First-principles data

At the LDA level, TaWN2 (P3m1, No. 156) shows a unit cell dimension a of 3.018 Å, a calculated density of 13.49 g/cm3 and an average distance from N to its 4 nearest neighbors of 2.038 Å. According to PBEsol, Ga2CO (R3m, No. 160) has a unit cell dimension a of 3.292 Å, a cell length c of 15.77 Å, a calculated density of 5.637 g/cm3, an avg. NN distance rNN of 1.964 Å and an average distance from Ga to its 4 nearest neighbors of 2.006 Å. At the rVV10 level, a two-dimensional structure of SnSb2Te4 (two layers, turned 180°, Te over Te) shows a unit cell dimension a of 4.402 Å, an avg. NN distance rNN of 3.113 Å, a height difference Δz between the highest and lowest atoms of 26.44 Å and a spacing d between monolayer centers in the bilayer of 15.14 Å. At the r2SCAN+D3(BJ) level, a two-dimensional structure of CoO2 (two layers, turned 180°, O over O) shows a unit cell dimension a of 2.778 Å, an avg. NN distance rNN of 1.856 Å, a height difference Δz between the highest and lowest atoms of 6.580 Å and a spacing d between monolayer centers in the bilayer of 4.710 Å. According to rVV10, a two-dimensional structure of PbGeSe2Te (two layers, parallel, Se over Pb) has a unit cell dimension a of 3.985 Å, an avg. NN distance rNN of 2.831 Å, a height difference Δz between the highest and lowest atoms of 17.96 Å and a spacing d between monolayer centers in the bilayer of 10.21 Å. At the rev-vdW-DF2 level, MoVS4 (P-6m2) shows a unit cell dimension a of 3.164 Å, a cell length c of 12.07 Å, a calculated density of 4.367 g/cm3, an avg. NN distance rNN of 2.379 Å and an average distance from S to its 3 nearest neighbors of 2.379 Å. According to PBE+D3(BJ), a two-dimensional structure of SnSiCS (two layers, parallel, Sn over Sn) has a unit cell dimension a of 3.488 Å, an avg. NN distance rNN of 2.011 Å, a height difference Δz between the highest and lowest atoms of 11.15 Å and a spacing d between monolayer centers in the bilayer of 7.260 Å. At the PBE level, BiSbSe3 (Cc, No. 9) shows a unit cell dimension a of 10.88 Å, a lattice constant b of 7.963 Å, a cell length c of 7.315 Å, a calculated density of 6.184 g/cm3, an avg. NN distance rNN of 2.718 Å and a β (conventional cell) of 105.7 °. According to PBE+D3(BJ), a sheet of TiSSe (two layers, parallel, S over Ti) has a unit cell dimension a of 3.421 Å, an avg. NN distance rNN of 2.454 Å, a height difference Δz between the highest and lowest atoms of 9.001 Å and a spacing d between monolayer centers in the bilayer of 6.002 Å. According to PBE+D3(BJ), a sheet of TaS2 (two layers, parallel, S over S) has a unit cell dimension a of 3.306 Å, an avg. NN distance rNN of 2.469 Å, a height difference Δz between the highest and lowest atoms of 9.623 Å and a spacing d between monolayer centers in the bilayer of 6.483 Å. According to rev-vdW-DF2, a two-dimensional structure of WSeTe has a unit cell dimension a of 3.416 Å, an avg. NN distance rNN of 2.614 Å and a height difference Δz between the highest and lowest atoms of 3.510 Å. At the PBE+D3(BJ) level, a two-dimensional structure of ScSbSe2Te shows a unit cell dimension a of 3.984 Å, an avg. NN distance rNN of 2.800 Å and a height difference Δz between the highest and lowest atoms of 6.767 Å. At the PBE+D3(BJ) level, a sheet of ZrAsBr (two layers, turned 180°, As over As) shows a unit cell dimension a of 3.779 Å, an avg. NN distance rNN of 2.691 Å, a height difference Δz between the highest and lowest atoms of 9.712 Å and a spacing d between monolayer centers in the bilayer of 6.428 Å. According to PBE+D3(BJ), a two-dimensional structure of CdCl2 has a unit cell dimension a of 3.844 Å, an avg. NN distance rNN of 2.659 Å and a height difference Δz between the highest and lowest atoms of 2.929 Å. According to r2SCAN+D3(BJ), a two-dimensional structure of SnSSe (two layers, turned 180°, Se over S) has a unit cell dimension a of 3.736 Å, an avg. NN distance rNN of 2.626 Å, a height difference Δz between the highest and lowest atoms of 9.903 Å and a spacing d between monolayer centers in the bilayer of 6.859 Å. At the rev-vdW-DF2 level, a two-dimensional structure of WSe2 shows a unit cell dimension a of 3.299 Å, an avg. NN distance rNN of 2.542 Å and a height difference Δz between the highest and lowest atoms of 3.367 Å.